- MgAl2TeSe3 in P1: r2SCAN+rVV10 calculated E_gap 2.8 eV
- CoFePd₂Pt₂ in Amm2: r2SCAN calculated E_gap 0.0 eV